DFT results

*MoO2Cl2 + *Al → *MoO2Cl + *AlCl on Mo(111) by rev-vdW-DF2 -> Mo–Cl distance in the transition state, breaking bond 2.78 Å, Cl-Al bond length in the transition state (forming bond) 2.61 Å, abs(ν_imag) at the TS, rigid slab 78 cm-1, net Bader charge on the adsorbate in the activated complex -1.59 e, ΔZPE‡ (forward) 0.00 eV